Crystal & Space group & Method & E_f [eV atom⁻¹] & expt. \\
\hline
B2 RuAl & Pm-3m & DFT (r2SCAN) & -0.72 & formation enthalpy -120 kJ/mol \\